Relaxed structures from a DFT study of Al(CH3CH(CH2)CH3)F2 adsorbed on Al/Ru-terminated RuAl(110)

They can include metastable forms and reference structures, such as a clean host or a free molecule. Learned potentials proposed many of the starting structures, and made any amorphous part.

A slab (Al33C4F2H9Ru32), relaxed in rev-vdW-DF2 with the first 32 atoms held:
80
Lattice="10.3674 0 0 -3.4558 9.7744 0 0 0 25" pbc="T T F"
Ru 0.864 1.222 6
Al 3.456 1.222 6
Ru 6.048 1.222 6
Al 8.639 1.222 6
Al 0 3.665 6
Ru 2.592 3.665 6
Al 5.184 3.665 6
Ru 7.776 3.665 6
Ru -0.864 6.109 6
Al 1.728 6.109 6
Ru 4.32 6.109 6
Al 6.912 6.109 6
Al -1.728 8.553 6
Ru 0.864 8.553 6
Al 3.456 8.553 6
Ru 6.048 8.553 6
Al 0 0 8.116
Ru 2.592 0 8.116
Al 5.184 0 8.116
Ru 7.776 0 8.116
Ru -0.864 2.444 8.116
Al 1.728 2.444 8.116
Ru 4.32 2.444 8.116
Al 6.912 2.444 8.116
Al -1.728 4.887 8.116
Ru 0.864 4.887 8.116
Al 3.456 4.887 8.116
Ru 6.048 4.887 8.116
Ru -2.592 7.331 8.116
Al 0 7.331 8.116
Ru 2.592 7.331 8.116
Al 5.184 7.331 8.116
Ru 0.873 1.213 10.208
Al 3.47 1.238 10.229
Ru 6.049 1.223 10.21
Al 8.644 1.226 10.202
Al -0.003 3.657 10.211
Ru 2.588 3.656 10.202
Ru 7.771 3.668 10.206
Ru -0.86 6.105 10.207
Al 1.735 6.118 10.216
Ru 4.334 6.108 10.201
Al 6.907 6.104 10.219
Al -1.727 8.545 10.212
Al 3.448 8.544 10.227
Ru 0.862 8.555 10.216
Ru 6.048 8.557 10.203
Al 5.178 3.661 10.273
Al 3.44 4.898 12.245
Al 5.206 0 12.337
Ru 7.794 0.035 12.289
Al 1.706 2.446 12.328
Ru 9.492 2.423 12.3
Al 6.886 2.469 12.309
Ru 0.842 4.886 12.287
Al 8.644 4.869 12.325
Al -0.013 7.33 12.341
Ru 2.564 7.331 12.347
Ru 7.772 7.322 12.295
Al 5.161 7.362 12.308
Al -3.437 9.76 12.336
Ru -0.857 9.771 12.288
Ru 4.277 2.432 12.412
Ru 6.043 4.948 12.384
H 3.006 6.82 14.263
Al 4.717 4.117 14.605
F 4.549 2.413 14.828
F 6.337 4.646 14.85
H 5.283 7.084 15.313
H 2.362 4.604 15.413
C 3.14 6.633 15.397
C 3.318 5.129 15.598
H 4.243 8.502 15.627
H 0.978 6.63 15.687
C 4.37 7.427 15.827
H 1.73 8.24 15.852
C 1.866 7.166 16.054
H 3.563 4.952 16.665
H 4.536 7.295 16.909
H 1.922 7.025 17.146

A slab (Al33C4F2H9Ru32), relaxed in rev-vdW-DF2 with the first 32 atoms held:
80
Lattice="10.3674 0 0 -3.4558 9.7744 0 0 0 25" pbc="T T F"
Ru 0.864 1.222 6
Al 3.456 1.222 6
Ru 6.048 1.222 6
Al 8.639 1.222 6
Al 0 3.665 6
Ru 2.592 3.665 6
Al 5.184 3.665 6
Ru 7.776 3.665 6
Ru -0.864 6.109 6
Al 1.728 6.109 6
Ru 4.32 6.109 6
Al 6.912 6.109 6
Al -1.728 8.553 6
Ru 0.864 8.553 6
Al 3.456 8.553 6
Ru 6.048 8.553 6
Al 0 0 8.116
Ru 2.592 0 8.116
Al 5.184 0 8.116
Ru 7.776 0 8.116
Ru -0.864 2.444 8.116
Al 1.728 2.444 8.116
Ru 4.32 2.444 8.116
Al 6.912 2.444 8.116
Al -1.728 4.887 8.116
Ru 0.864 4.887 8.116
Al 3.456 4.887 8.116
Ru 6.048 4.887 8.116
Ru -2.592 7.331 8.116
Al 0 7.331 8.116
Ru 2.592 7.331 8.116
Al 5.184 7.331 8.116
Ru 0.861 1.224 10.216
Al 3.458 1.213 10.209
Ru 6.055 1.226 10.215
Al 8.628 1.204 10.247
Al 0.01 3.678 10.18
Ru 2.596 3.659 10.212
Al 5.187 3.674 10.202
Ru 7.782 3.661 10.221
Ru -0.873 6.11 10.208
Al 1.719 6.098 10.229
Ru 4.3 6.115 10.208
Al 6.901 6.102 10.214
Ru 0.877 8.543 10.209
Al -1.719 8.558 10.198
Al 3.471 8.573 10.241
Ru 6.053 8.559 10.216
Al 5.171 0.023 12.303
Al 10.342 0.025 12.337
Al 1.75 2.416 12.346
Al 6.914 2.415 12.341
Ru -0.853 2.504 12.292
Ru 4.319 2.463 12.285
Ru 0.819 4.826 12.305
Al 3.42 4.9 12.348
Ru 6.02 4.868 12.302
Al 0.034 7.303 12.334
Ru 2.607 7.338 12.314
Al 5.222 7.302 12.298
Ru -2.564 7.358 12.282
Ru -0.873 9.749 12.291
Al 8.597 4.92 12.352
Ru 4.305 9.722 12.526
H 2.489 7.662 14.203
Al 8.539 1.325 14.46
C 4.238 8.97 14.708
H 5.09 8.276 14.778
H 5.112 0.214 14.95
C 2.952 8.219 15.1
F 9.968 1.096 15.33
F 7.419 2.314 15.256
C 1.862 9.144 15.629
H 4.409 9.604 15.619
H 3.998 6.394 15.697
H 0.92 8.602 15.797
C 3.256 7.099 16.101
H 2.345 6.537 16.354
H 2.186 9.581 16.588
H 3.663 7.53 17.03

A slab (Al33C4F2H9Ru32), relaxed in rev-vdW-DF2 with the first 32 atoms held:
80
Lattice="10.3674 0 0 -3.4558 9.7744 0 0 0 25" pbc="T T F"
Ru 0.864 1.222 6
Al 3.456 1.222 6
Ru 6.048 1.222 6
Al 8.639 1.222 6
Al 0 3.665 6
Ru 2.592 3.665 6
Al 5.184 3.665 6
Ru 7.776 3.665 6
Ru -0.864 6.109 6
Al 1.728 6.109 6
Ru 4.32 6.109 6
Al 6.912 6.109 6
Al -1.728 8.553 6
Ru 0.864 8.553 6
Al 3.456 8.553 6
Ru 6.048 8.553 6
Al 0 0 8.116
Ru 2.592 0 8.116
Al 5.184 0 8.116
Ru 7.776 0 8.116
Ru -0.864 2.444 8.116
Al 1.728 2.444 8.116
Ru 4.32 2.444 8.116
Al 6.912 2.444 8.116
Al -1.728 4.887 8.116
Ru 0.864 4.887 8.116
Al 3.456 4.887 8.116
Ru 6.048 4.887 8.116
Ru -2.592 7.331 8.116
Al 0 7.331 8.116
Ru 2.592 7.331 8.116
Al 5.184 7.331 8.116
Ru 0.867 1.222 10.223
Al 3.46 1.232 10.204
Ru 6.056 1.207 10.209
Al 8.657 1.237 10.233
Al -0.016 3.639 10.242
Ru 2.585 3.67 10.219
Al 5.179 3.651 10.217
Ru 7.767 3.66 10.201
Ru -0.849 6.112 10.199
Al 1.746 6.129 10.181
Ru 4.335 6.096 10.209
Al 6.922 6.12 10.219
Al -1.743 8.544 10.229
Al 3.45 8.536 10.215
Ru 0.852 8.563 10.206
Ru 6.041 8.556 10.216
Al -1.714 4.89 12.247
Ru 2.602 0.034 12.291
Ru 4.314 2.414 12.309
Al 6.896 2.439 12.321
Al 1.709 2.475 12.348
Ru 0.87 4.939 12.292
Al 3.477 4.867 12.344
Ru 6.049 4.884 12.293
Ru 2.562 7.29 12.308
Al 5.16 7.33 12.336
Al -0.031 7.366 12.325
Al 1.741 9.747 12.344
Al -3.445 9.766 12.346
Ru 4.314 9.763 12.286
Ru 9.484 2.429 12.415
Ru 7.753 7.314 12.352
H -2.098 6.649 14.239
Al 0.033 4.103 14.634
F 9.355 2.695 14.694
H 7.184 4.512 14.964
F 1.524 3.622 15.28
H 6.166 5.915 15.411
C -2.06 6.353 15.361
C 7.127 5.413 15.602
C -0.719 5.686 15.628
H 0.093 6.435 15.627
H 7.188 8.157 15.881
H -1.409 8.373 15.874
C -2.221 7.672 16.122
H 7.125 5.066 16.649
H -0.746 5.263 16.654
H -2.19 7.486 17.208

A slab (Al33C4F2H9Ru32), relaxed in rev-vdW-DF2 with the first 32 atoms held:
80
Lattice="10.3674 0 0 -3.4558 9.7744 0 0 0 25" pbc="T T F"
Ru 0.864 1.222 6
Al 3.456 1.222 6
Ru 6.048 1.222 6
Al 8.639 1.222 6
Al 0 3.665 6
Ru 2.592 3.665 6
Al 5.184 3.665 6
Ru 7.776 3.665 6
Ru -0.864 6.109 6
Al 1.728 6.109 6
Ru 4.32 6.109 6
Al 6.912 6.109 6
Al -1.728 8.553 6
Ru 0.864 8.553 6
Al 3.456 8.553 6
Ru 6.048 8.553 6
Al 0 0 8.116
Ru 2.592 0 8.116
Al 5.184 0 8.116
Ru 7.776 0 8.116
Ru -0.864 2.444 8.116
Al 1.728 2.444 8.116
Ru 4.32 2.444 8.116
Al 6.912 2.444 8.116
Al -1.728 4.887 8.116
Ru 0.864 4.887 8.116
Al 3.456 4.887 8.116
Ru 6.048 4.887 8.116
Ru -2.592 7.331 8.116
Al 0 7.331 8.116
Ru 2.592 7.331 8.116
Al 5.184 7.331 8.116
Ru 0.86 1.228 10.211
Al 8.638 1.214 10.213
Al 0.005 3.674 10.211
Ru 2.598 3.671 10.203
Al 5.206 3.687 10.163
Ru 7.79 3.652 10.211
Ru -0.881 6.115 10.211
Al 1.71 6.108 10.207
Ru 4.306 6.112 10.206
Al 6.898 6.086 10.214
Ru 6.056 8.534 10.198
Al -1.712 8.574 10.222
Ru 0.873 8.571 10.247
Al 3.46 8.558 10.192
Al 3.434 1.2 10.251
Ru 6.029 1.216 10.254
Al 6.965 2.409 12.346
Ru -0.84 2.456 12.309
Al 1.761 2.45 12.296
Ru 4.356 2.518 12.266
Ru 6.016 4.819 12.308
Ru 0.845 4.888 12.303
Al 3.421 4.911 12.349
Al 8.616 4.882 12.349
Al 0.02 7.332 12.317
Ru 2.621 7.333 12.271
Al 5.212 7.281 12.337
Ru 7.777 7.307 12.266
Ru 4.333 9.72 12.28
Al 6.881 9.768 12.293
Ru -0.952 9.764 12.491
Al 1.727 9.766 12.485
Al 3.623 1.209 14.363
F 5.123 0.195 14.461
H 0.264 1.972 14.532
H -1.276 8.367 14.68
H 6.883 9.307 14.771
C -1.341 9.46 14.795
C 0.736 0.014 15.419
C 0.374 1.492 15.534
H -0.597 9.595 15.626
F 3.543 2.205 15.709
H 9.776 1.614 16.047
H 1.139 2.064 16.081
H -2.607 8.036 16.724
C -2.824 9.112 16.794
H 6.534 9.231 17.215
H -2.108 9.562 17.5

A slab (Al33C4F2H9Ru32), relaxed in rev-vdW-DF2 with the first 32 atoms held:
80
Lattice="10.3674 0 0 -3.4558 9.7744 0 0 0 25" pbc="T T F"
Ru 0.864 1.222 6
Al 3.456 1.222 6
Ru 6.048 1.222 6
Al 8.639 1.222 6
Al 0 3.665 6
Ru 2.592 3.665 6
Al 5.184 3.665 6
Ru 7.776 3.665 6
Ru -0.864 6.109 6
Al 1.728 6.109 6
Ru 4.32 6.109 6
Al 6.912 6.109 6
Al -1.728 8.553 6
Ru 0.864 8.553 6
Al 3.456 8.553 6
Ru 6.048 8.553 6
Al 0 0 8.116
Ru 2.592 0 8.116
Al 5.184 0 8.116
Ru 7.776 0 8.116
Ru -0.864 2.444 8.116
Al 1.728 2.444 8.116
Ru 4.32 2.444 8.116
Al 6.912 2.444 8.116
Al -1.728 4.887 8.116
Ru 0.864 4.887 8.116
Al 3.456 4.887 8.116
Ru 6.048 4.887 8.116
Ru -2.592 7.331 8.116
Al 0 7.331 8.116
Ru 2.592 7.331 8.116
Al 5.184 7.331 8.116
Ru 0.846 1.232 10.214
Al 3.439 1.205 10.215
Ru 6.027 1.22 10.192
Al 8.634 1.219 10.216
Al 0.005 3.67 10.217
Ru 2.603 3.653 10.214
Al 5.199 3.688 10.225
Ru 7.785 3.666 10.204
Ru -0.86 6.12 10.198
Al 1.732 6.092 10.206
Ru 4.33 6.123 10.247
Ru 0.87 8.541 10.206
Al -1.717 8.58 10.166
Al 3.46 8.557 10.193
Al 6.895 6.081 10.252
Ru 6.048 8.535 10.254
Al 5.126 0.011 12.336
Al 10.318 0.034 12.346
Ru 4.304 2.434 12.272
Al 6.917 2.414 12.264
Ru -0.86 2.463 12.323
Al -1.722 4.921 12.283
Ru 0.875 4.877 12.303
Al 3.459 4.903 12.325
Al 0.025 7.308 12.347
Ru -2.539 7.381 12.273
Ru 2.573 7.359 12.271
Ru -0.916 9.724 12.307
Ru 4.258 9.771 12.28
Al 1.732 2.424 12.351
Ru 6.077 4.817 12.464
Al 5.171 7.334 12.475
H 8.555 2.87 14.438
H 5.418 3.697 14.385
Al 6.809 6.301 14.415
F 5.339 7.375 14.431
C 6.062 4.434 14.912
H -1.397 4.475 15.158
H 6.391 1.648 15.301
C 8.493 3.505 15.363
H 5.306 4.951 15.539
F 7.777 6.729 15.717
C 7.047 3.657 15.841
H 9.1 2.989 16.123
C 6.459 2.288 16.199
H 5.445 2.385 16.617
H 7.114 4.259 16.765
H 7.086 1.76 16.933
